formula & space group & system & method & remark & magnetization M [μ_B/atom] \\
\hline
tetragonal MnBeSe$_{2}$ & No. 115 & - & HSE & - & 1.2 \\
hexagonal KVSe$_{2}$(11$\bar{2}$0) surface & No. 194 & 3.5 Å slab & HSE & - & 0.5 \\
orthorhombic Hf$_{2}$WTiO$_{8}$ & No. 71 & - & r²SCAN & doubtful & 0.2 \\
orthorhombic Ca$_{2}$CoO$_{3}$ & No. 71 & - & GGA-PBEsol & - & 0.2 \\
hexagonal Mg$_{2}$MnNi$_{3}$ & No. 194 & - & GGA-PBEsol & - & 0.6 \\
cubic ScHfRhCo(110) surface & No. 216 & 8.9 Å slab & HISS & - & 0.1 \\
tetragonal Fe$_{4}$Pt$_{3}$Ni(110) surface & No. 123 & 7.5 Å slab & GGA-PBEsol & - & 1.7 \\
EuZnSbF & - & (100)-cut slab, thickness ~8 Å, Bi replacing the outermost Sb atoms & r²SCAN & - & 1.7 \\
Ca3Co4Ga2 & C2/m & (010) surface, 4.1 Å film & HSE & - & 0.7 \\
NiPt & - & (001)-cut slab, thickness ≈ 8 Å & GAM & - & 0.6 \\
monoclinic InMnF$_{3}$(100) surface & No. 12 & 21.6 Å slab & HSE & not the ground state & 1.0 \\
monoclinic PtNi$_{6}$Zn$_{2}$(100) surface & No. 12 & 7.6 Å slab & HISS & - & 0.6 \\